DFT results

crystal, space group, case, functional, remark, substitution energy [eV]
hcp Ag, P63/mmc, "Na substituting for Ag, 1 in 36", DFT-HSE06, -, 0.03
CsCl-type PdIn, -, "Ti at the In position, 1 in 16", DFT-HSE06, -, 0.23
AlN, -, "vanadium at the Al position, 1 in 36", DFT-HSE06, doubtful: it includes the strain energy of another functional's geometry, 1.36
stannite Cu2ZnSnSe4, -, "Li at the Sn position, 1 in 4", GAM, doubtful: it includes the strain energy of another functional's geometry, 0.56
Cd2SnS2Se, P3m1, "As at the Se position, 1 in 4", DFT-r2SCAN, -, 1.14
BaSr3Zr4O12, Pm, "La at the Zr position (site 1 of 2), 1 in 8", DFT-r2SCAN, -, 4.59
NiAs-type TiSe, P63/mmc, "Cd substituting for Ti, 1 in 18", DFT (LDA), doubtful: it includes the strain energy of another functional's geometry, 3.09
Ta3Ru, Pm-3n, "Pd at the Ru position, 1 in 8", DFT-HSE06, -, 0.29
KCuZrSe3, Cmcm, "Bi at the Se position (3-fold site), 1 in 18", r2SCAN+D3(BJ)+SOC, doubtful: it includes the strain energy of another functional's geometry, 2.92
FeAl6, Cmcm, "Sn at the Fe position, 1 in 4", WC, doubtful: it includes the strain energy of another functional's geometry, 3.76
W3MoSe3Te5, P3m1, "Sc at the W position (next to 6 Se), 1 in 9", rVV10, -, -1.86
Ca3GeN, Pm-3m, "Si at the Ge position, 1 in 8", DFT-HSE06, -, 0.56